First-principles data

| formula | space group | system | method | remark | energy relative to the R3m ordering with 29% unlike pairs [meV/atom] |
|---|---|---|---|---|---|
| Mg3O7Zn4 | R3m | ordered R3m structure with 14% unlike-atom pairs | LAK | doubtful: it includes the strain energy of another functional's geometry | 2.945 |